1. amorphous InGaZnO4 (cooled at 3 K/ps), O atom (bonded to 1 In and 2 Ga; 2.94 Å from the defect) at an O vacancy (charge 0; the missing O was bonded to 1 In, 1 Ga and 2 Zn; nearest metals Ga at 1.7 Å, Zn at 1.7 Å, In at 2.6 Å, Zn at 2.8 Å and Ga at 3.7 Å): HSE06 on r2SCAN geometries (remark: such values missed their lab check; a learned potential made the glass) quadrupole coupling C_Q of ¹⁷O 5.80 MHz